When a 5-layer stack of MoS2 in AbA BaB CbC BaB AbA stacking (sites lettered from the bottom, anions in capitals) is calculated with rev-vdW-DF2 with spin-orbit coupling (remark: not checked against measurements), the VB edge position at Γ relative to E_vac on the upper side is -5.551 eV, the layer-resolved VBM weight (layer 1, numbered bottom to top) is 6 %, the layer-resolved VBM weight (layer 2, numbered bottom to top) is 27 %, the layer-resolved VBM weight (layer 3, numbered bottom to top) is 35 %, the layer-resolved VBM weight (layer 4, numbered bottom to top) is 27 % and the layer-resolved VBM weight (layer 5, numbered bottom to top) is 6 %.
We ran rev-vdW-DF2 on a 5-layer stack of WSe2 in AbA CaC AbA CaC AcA stacking (sites lettered from the bottom, anions in capitals) (remark: not checked against measurements) and found that its VB edge position relative to E_vac on the upper side is -5.063 eV and its CB edge position vs. top vacuum level is -4.012 eV.
When the polar AbA BcB configuration of parallel bilayer WS2 (biaxial strain ε = -2%, site order: bottom to top, uppercase = anion) is calculated with optB86b-vdW (remark: not checked against measurements), the VB edge position relative to E_vac on the upper side is -5.718 eV and the CB edge position vs. top vacuum level is -4.150 eV.